Computed values

crystal, symmetry, system, experiment, method, remark, result
orthorhombic CuZrTiSe₄, "Imma, No. 74", -, -, r²SCAN + spin-orbit coupling, -, m_orb(Zr) for M ∥ c -0.004 μB; m_orb(Ti) for M ∥ c -0.014 μB
SrRh2O4, I41, -, -, r2SCAN, -, electric field gradient V_zz at Sr -4.44 ×10²¹ V/m²; Sr quadrupolar asymmetry parameter η_Q 0.89; abs(C_Q) for Sr 32.7 MHz; highest nuclear quadrupole resonance frequency of strontium 5.09 MHz; electric field gradient V_zz at Rh 16.5 ×10²¹ V/m²; Rh quadrupolar asymmetry parameter η_Q 0.63
orthorhombic ZnBeTe₂, "Pmn2₁, No. 31", -, -, r²SCAN + spin-orbit coupling, -, relaxation-time-normalized electrical conductivity of the undoped crystal parallel to the a axis at 900 K 2.6e-05 ×10¹⁸ per Ω m s; intrinsic b-axis conductivity per unit relaxation time (σ_b/τ) at T = 900 K 2.7e-05 ×10¹⁸ per Ω m s; intrinsic c-axis conductivity per unit relaxation time (σ_c/τ) at T = 900 K 1.7e-05 ×10¹⁸ per Ω m s
P3̄m1 Sb₂Te(0001) on top of F4̄3m BAs(111)B, -, -, -, r²SCAN+rVV10 with HSE06 band edges, this method failed a lab check: a barrier's change between two metals on one substrate, n-type SBH 1.43 eV; p-type SBH 0.32 eV
orthorhombic ScPtGaAl, "Cmc2₁, No. 36", -, -, r2SCAN, -, electric field gradient V_zz at Pt 12.9 ×10²¹ V/m²; Pt quadrupolar asymmetry parameter η_Q 0.21
monoclinic Ca₂ZnRuO₆, "C2/m, No. 12", -, -, r2SCAN, -, spin-wave stiffness coefficient 284 meV Å²; exchange stiffness constant 2.0 pJ/m
tetragonal KIr₄O₈, "I4/m, No. 87", 193Ir Mössbauer spectrum, -, r2SCAN, -, ΔE_Q(Ir) 1.95 mm/s; electric field gradient V_zz at Ir 11.1 ×10²¹ V/m²; Ir quadrupolar asymmetry parameter η_Q 0.92
monoclinic SrPt₂Sb₂, "C2/m, No. 12", -, -, r2SCAN, -, electric field gradient V_zz at Pt -11.9 ×10²¹ V/m²; Pt quadrupolar asymmetry parameter η_Q 0.12
tetragonal NaSr₂AmTi₄O₁₂, "P4̄2m, No. 111", -, -, r2SCAN, -, enthalpy of formation -3.29 eV/atom
tetragonal Ba₂CuWO₆, "I4/mmm, No. 139", -, -, r2SCAN, -, lowest magnon velocity 1.8 km/s
NiPd14Ga, Amm2, -, -, r²SCAN + spin-orbit coupling, -, MAE per unit volume 0.064 MJ/m³; magnetocrystalline anisotropy energy 0.093 meV per magnetic atom
orthorhombic Mo₂CrSi, "Ama2, No. 40", -, -, r2SCAN, -, paramagnetic Curie–Weiss temperature 103 K
amorphous Co74Zr11Al10Si5, -, -, -, r2SCAN, a learned potential made the glass; the density missed its lab check, mean coordination by solid-angle shells 12.435; mean bond length by solid-angle shells 2.604 Å
monoclinic SrLaAuSe₃, "P2₁/m, No. 11", -, -, r²SCAN+rVV10, -, electric field gradient V_zz at Au 20.2 ×10²¹ V/m²; Au quadrupolar asymmetry parameter η_Q 0.32; abs(C_Q) for Au 267 MHz; highest nuclear quadrupole resonance frequency of gold 136 MHz
rhombohedral GaAlO₃, "R32, No. 155", -, -, r2SCAN, -, maximum Pockels coefficient r_max 0.17 pm/V; maximum n³r 1.11 pm/V; highest n³r normalized by the relative permittivity in the field direction 0.10 pm/V
In(NO3)3, Cc, -, -, r2SCAN, -, "single-axis rms displacement u_rms (In, 298 K) 0.125 angstrom; single-axis rms displacement u_rms (N, 298 K) 0.152 angstrom; single-axis rms displacement u_rms (O, 298 K) 0.178 angstrom"
FeIr2Al4, R-3m, -, -, r²SCAN + spin-orbit coupling, -, orbital magnetic moment of iridium with spins along the a axis 0.015 μB
triclinic KHg₂InBr₈, "P1̄, No. 2", -, -, r²SCAN+rVV10, -, electric field gradient V_zz at Hg -33.6 ×10²¹ V/m²; Hg quadrupolar asymmetry parameter η_Q 0.61
Sc6MnGa2, P-62m, -, -, r2SCAN, -, mean spins by Hirshfeld partitioning (Mn) 3.46 μB
hexagonal Ta₄AuSiC₂, "P6̄m2, No. 187", -, -, r2SCAN, -, electric field gradient V_zz at Au -42.9 ×10²¹ V/m²; Au quadrupolar asymmetry parameter η_Q 0.00; abs(C_Q) for Au 567 MHz; highest nuclear quadrupole resonance frequency of gold 284 MHz
trigonal Na₃InCl₆, "P3̄1c, No. 163", electrons, -, r²SCAN + spin-orbit coupling, -, maximum power factor divided by relaxation time at 600 K 7.2 ×10¹⁰ W/(m K² s); maximum power factor divided by relaxation time at 900 K 8.8 ×10¹⁰ W/(m K² s)
tetragonal MgTa₂Ir₂, "P4/mbm, No. 127", -, -, r2SCAN, -, electric field gradient V_zz at Ir -8.76 ×10²¹ V/m²; Ir quadrupolar asymmetry parameter η_Q 0.65; abs(C_Q) for Ir 173 MHz; highest nuclear quadrupole resonance frequency of iridium 92.2 MHz
"F4̄3m GaAs(111)B/F4̄3m AlAs(111)A stack, fit 3", -, -, "the interface of GaAs with AlAs: valence band offset = 0.5 eV (GaAs's edge is the higher), conduction band offset = 0.29 eV (AlAs's edge is the higher, 300 K)", HSE06, not checked against measurements, valence band lineup (GaAs measured from AlAs) 0.53 eV; conduction band lineup (GaAs measured from AlAs) -0.11 eV
monoclinic B₈O, "Cm, No. 8", -, -, r2SCAN, -, electron polaron effective mass 1.3 m_0